beta-ytterbium borate, Si at the B position, 1 in 8 / DFT (PBEsol) / substitution energy 2.00 eV
WAlC$_{2}$ (space group P3m1, no. 156), N at the C position (next to 1 Al and 3 W), 1 in 18 / r²SCAN+rVV10 (remark: doubtful: it includes the strain energy of another functional's geometry) / substitution energy -1.50 eV
EuCo$_{2}$P$_{2}$ (space group I4/mmm, no. 139), Ru at the Co position, 1 in 10 / DFT (PBEsol) / substitution energy 0.22 eV
SrV$_{2}$P$_{4}$O$_{14}$ (space group P-1, no. 2), As at the P position (site 1 of 2), 1 in 8 / HSE06 hybrid DFT (remark: doubtful: it includes the strain energy of another functional's geometry) / substitution energy 4.28 eV
Hf$_{2}$ZrNbS$_{8}$ (space group P3m1, no. 156), P at the S position (site 1 of 8), 1 in 24 / r²SCAN+D3(BJ) / substitution energy 2.91 eV
thorium(IV) nitride (space group R-3m, no. 166), La at the Th position (4-fold site), 1 in 21 / MS-PBEl (remark: doubtful: it includes the strain energy of another functional's geometry) / substitution energy 1.69 eV
cadmium oxalate (space group P2$_{1}$/c, no. 14), P at the C position, 1 in 8 / HSE06 hybrid DFT (remark: doubtful: two programs disagree under PBEsol) / substitution energy -0.16 eV
Ta2NbIn2Se6 (space group C2), Pb substituting for Ta, 1 in 6 / r²SCAN+rVV10 (remark: doubtful: it includes the strain energy of another functional's geometry) / substitution energy 3.46 eV
cubic Laves phase TiCr$_{2}$, Hf at the Cr position, 1 in 16 / r²SCAN+rVV10 / substitution energy 1.50 eV
Zr$_{3}$VN$_{4}$ (space group R-3m, no. 166), Co at the vanadium position, 1 in 4 / PET-OMat-S (machine-learned potential) / substitution energy 2.16 eV
CoAuSn$_{6}$ (space group R-3, no. 148), Ni at the Co position, 1 in 4 / DFT (PBEsol) / substitution energy -0.53 eV
TlSnGaF$_{6}$ (space group P3, no. 143), Ag at the Sn position, 1 in 6 / DFT (PBEsol) / substitution energy 3.16 eV
kesterite CZTSe (space group I-4, no. 82), Re at the Sn position, 1 in 5 / r2SCAN meta-GGA / substitution energy 2.43 eV
La3Rh2 (space group R-3), Hf substituting for La (4-fold site), 1 in 18 / DFT (PBEsol) / substitution energy 0.54 eV
La3Ag4Sn2Ge2 (space group C2/m), Al substituting for Sn, 1 in 6 / SOGGA / substitution energy 0.75 eV
BaLaAl$_{2}$O$_{6}$ (space group Fm-3m, no. 225), Sc at the La position, 1 in 4 / HSE06 hybrid DFT / substitution energy 1.73 eV
HfZr$_{5}$N$_{5}$ (space group P-1, no. 2), Nb at the Zr position (site 3 of 3), 1 in 15 / SevenNet-l3i5 (machine-learned potential) / substitution energy 1.22 eV
La$_{2}$PdZn (space group P2$_{1}$/m, no. 11), Al at the Zn position, 1 in 8 / r²SCAN+SOC (remark: doubtful: it includes the strain energy of another functional's geometry) / substitution energy 0.02 eV
LaTiAlGe$_{2}$ (space group I-4m2, no. 119), vanadium at the Ti position, 1 in 5 / DFT (PBEsol) / substitution energy 0.92 eV
Ba$_{2}$Ti$_{6}$O$_{13}$ (space group C2/m, no. 12), La at the Ti position (site 3 of 3), 1 in 12 / r2SCAN meta-GGA / substitution energy 0.29 eV
Fr2AgBiCl6 (space group Fm-3m), Mg substituting for Bi, 1 in 4 / r2SCAN meta-GGA (remark: doubtful: a reported test of magnetic order or of stability may not show what is said of it) / substitution energy -1.78 eV
ruthenium monoboride (space group P-6m2, no. 187), Pb at the Ru position, 1 in 18 / optB86b-vdW (remark: doubtful: it includes the strain energy of another functional's geometry) / substitution energy 6.09 eV
PdAu$_{4}$In$_{2}$ (space group Cmmm, no. 65), Cd at the In position, 1 in 8 / r2SCAN meta-GGA / substitution energy 0.04 eV
La$_{3}$RhAl$_{3}$Sn$_{2}$ (space group P31m, no. 157), Sb at the Sn position, 1 in 6 / SOGGA (remark: doubtful: it includes the strain energy of another functional's geometry) / substitution energy -0.33 eV